| Crystal | Symmetry | System | Functional | Remark | Result |
|---|---|---|---|---|---|
| low-density amorphous structure of InGaZnO₄ at 5.24 grams per cubic centimetre | - | In atom (bonded to 6 O at 2.12 to 2.40 Å), defect-free, quenched sample 2 | r2SCAN with semicore states | such values missed their lab check, which had only other elements; a learned potential made the glass | indium-115 quadrupolar coupling C_Q 251 MHz |
| pristine Ru(0001) surface | - | reaction F* + BF2* → BF3 (ligand's removal by a reducing agent's fragment; following BF3 → BF2* + F*; the grafted B is bonded to one Ru of the surface), 1.01 nm² cell | r2SCAN+rVV10 | - | zero-point vibrational energy correction to the barrier height 0.00 eV; zero-point correction to ΔE_rxn, to the separated products 0.05 eV |
| quartz (SiO₂) | P3₂21, trigonal | pair made of an arsenic-on-silicon substitution and a boron-on-silicon substitution, charge +1, spin 1/2, about C1 symmetry, nucleus: Si with 4 O at 1.59 to 1.70 Å, 1.7 Å from the atom with the most spin | HSE | HSE06, which gave the structure, may spread the hole too far; the isotropic part lacks core polarization | ²⁹Si isotropic hyperfine coupling constant 18.7 MHz; anisotropic HF interaction constant b for ²⁹Si (defined by A∥ = a + 2b) -0.67 MHz |
| amorphous HfO₂ surface bearing 6.7 OH groups per nm² | - | reaction HfCl4 → HfCl3* + Cl* at a full inhibitor layer of butylamine (bound by BuNH2 + OH* → C4H10N* + H2O; 4.2 per nm²), 1.19 nm² cell | ωB97M-V//r2SCAN+rVV10 | not checked against measurements; from a constrained structure, not a true saddle; one patch of a glass that a learned potential made; other bonds change too | E_TS relative to the separated reactants -1.80 eV; TS energy on the inhibited surface relative to that on the uninhibited surface, each at its best site 0.75 eV |